Calculated properties

We ran r²SCAN on RbNbB2O6 (Pmn21) and found that its ΔH<sub>f</sub> is -2.7 eV atom⁻¹.
When rhombohedral NaFe<sub>2</sub>OsO<sub>6</sub> (R3) is calculated with r2SCAN+rVV10, the ρ is 6.58 g/cm³, the E<sub>hull</sub> (compound itself excluded from the hull) is 74 meV per atom and the atomization energy per atom is 5.20 eV atom⁻¹.
We ran PBEsol+DMFT at 600 K, paramagnetic on Li6PdI8 (Fm-3m) (double counting: following, kelvin: 600) and found that its largest long-time local moment (z component, paramagnetic DMFT) is 0.7 Bohr magnetons and its max. local √⟨m_z²⟩ (DMFT) is 1.04 Bohr magnetons.
We ran r2SCAN+rVV10 on orthorhombic Cr<sub>5</sub>As<sub>3</sub> (Pnma) and found that its ΔH<sub>f</sub> is -0.2 eV atom⁻¹.
When cubic CoCrTe (F-43m) is calculated with GGA-PBEsol, the atomic volume is 16 Å³ per atom.
When tetragonal KAuSe<sub>2</sub> (P4/mbm) is calculated with r²SCAN, the ρ is 5.86 g/cm³, the E<sub>hull</sub> (compound itself excluded from the hull) is -51 meV per atom and the atomization energy per atom is 3.04 eV atom⁻¹.
We ran r2SCAN+D4 on Sc2CBr2 (P-3m1) and found that its ΔH<sub>f</sub> is -1.5 eV atom⁻¹.
When Cs3FeS3 (C2/m) is calculated with r2SCAN+rVV10, the atomic volume is 33 Å³ per atom.
We ran r²SCAN on orthorhombic CuFeO(PO<sub>4</sub>) (Pnma) and found that its ρ is 4.41 g/cm³, its E<sub>hull</sub> (compound itself excluded from the hull) is -15 meV per atom and its atomization energy per atom is 5.06 eV atom⁻¹.
When monoclinic Y<sub>6</sub>Bi<sub>2</sub>Se<sub>5</sub>S<sub>7</sub> (Pm) is calculated with r2SCAN+D4, the α<sub>V</sub>/3 at 300 K (r2SCAN, full QHA) is 9.6 ppm/°C and the r2SCAN phonon-mode CTE compensation ratio −α<sub>neg</sub>/α<sub>pos</sub> at 300 K is 4 %.
We ran r²SCAN on orthorhombic LaAuSi (Pmmm) and found that its atomic volume is 23 Å³ per atom.
When YAuSn (R3m) is calculated with r2SCAN+rVV10, the ρ is 9.39 g/cm³, the E<sub>hull</sub> (compound itself excluded from the hull) is 41 meV per atom, the atomization energy per atom is 4.80 eV atom⁻¹ and the D(E<sub>F</sub>) is 0.11 per eV per atom.
When cubic Ir<sub>2</sub>NbSb(100) surface (Fm-3m) is calculated with r2SCAN+rVV10, the E<sub>surf</sub> is 0.3 J m-2.
When V2F7 (P2/c) is calculated with r2SCAN+D4, the energy gain of the most stable altermagnetic configuration over the lowest non-altermagnetic one is 1.8 meV per magnetic atom, the avg. altermagnetic splitting ΔE<sub>avg</sub> is 0.014 eV and the maximum altermagnetic spin splitting is 0.04 eV.
When cubic MgCu<sub>2</sub>Al (Fm-3m) is calculated with GGA-PBE, the ρ is 5.19 g/cm³, the E<sub>hull</sub> (compound itself excluded from the hull) is 37 meV per atom, the atomization energy per atom is 3.18 eV atom⁻¹ and the D(E<sub>F</sub>) is 0.24 per eV per atom.
We ran r²SCAN on monoclinic CuSbF<sub>5</sub> (P2<sub>1</sub>) and found that its magnetization M is 0.0 μB/atom.
When tetragonal NaTl<sub>2</sub>VSe<sub>4</sub> (I-42m) is calculated with r2SCAN+rVV10, the atomic volume is 29 Å³ per atom.
We ran r2SCAN+U+rVV10 on rhombohedral CoB<sub>2</sub>O<sub>3</sub>F<sub>2</sub> (R3) and found that its ΔH<sub>f</sub> is -2.5 eV atom⁻¹.
When hexagonal NaZnAs (P-6m2) is calculated with r2SCAN+rVV10, the Debye velocity v<sub>D</sub> is 2.10 km s⁻¹, the highest acoustic velocity v<sub>max</sub> over all propagation directions is 5.84 km s⁻¹, the minimum acoustic velocity v<sub>min</sub> over all propagation directions is 1.15 km s⁻¹, the acoustic impedance Z (polycrystal) is 16.8 MRayl and the amorphous limit of the lattice thermal conductivity at 300 K from the Cahill model is 0.57 W/m·K.
When CsB2F7 (C2) is calculated with GGA-PBE, the magnetization M is 0.0 μB/atom.
When monoclinic RbBi<sub>2</sub>F<sub>7</sub> (C2/m) is calculated with an optimally tuned hybrid with spin-orbit coupling, the calculated E<sub>gap</sub> is 6.6 eV.
When monoclinic CsLuCl<sub>4</sub> (P2/c) is calculated with HSE, the calculated E<sub>gap</sub> is 6.6 eV.
We ran r2SCAN+rVV10 on monoclinic CsNbMo<sub>2</sub>S<sub>3</sub> (P2<sub>1</sub>/m) and found that its atomic volume is 24 Å³ per atom.
We ran r2SCAN+U+rVV10 fit to orders, mean field on tetragonal ZnNiO<sub>2</sub> (P4/mmm) and found that its mean-field T_N from exchange constants fitted to magnetic orderings is 435 K.